First-principles data

1. alpha-cristobalite SiO2 (101) surface carrying 4.9 × 10¹⁴ single silanols/cm², band of the O-H stretch of weakly hydrogen-bonded OH bonded to Si (the higher in wavenumber of 2 such; 2 modes per cell) at the reacting site before the step O-H* + SiMe3(OMe) → O-SiMe2(OMe)* + CH4, 1.6 nm² cell: GGA-PBEsol (remark: such values missed their lab check in r2SCAN+rVV10) intensity-weighted band centre (harmonic) 3589 cm⁻¹